crystal, system, method, remark, transition level above valence band of In0.5Ga0.5As (+2/+1) [eV], transition level above valence band of In0.5Ga0.5As (+1/0) [eV]
ordinary near-interface As–As bond in Al₂O₃/In₀.₅Ga₀.₅As(001) (As-terminated substrate), "1.2 Å into the In0.5Ga0.5As from interface 1, the upper As-terminated (001) face of In0.5Ga0.5As against Al2O3", TASK, one site in one model; one charge is only metastable; the same calculation in HSE06 missed its lab check, -0.32, -0.20